Calculated properties

With GGA-PBEsol, we obtain for CoMnBa2O6 (space group P-3m1) (remark: doubtful: the cell and its end members may not have kept one structure) an excess enthalpy over a mechanical mixture of P63/mmc BaCoO3 and P63/mmc BaMnO3 of -19.16 meV atom⁻¹.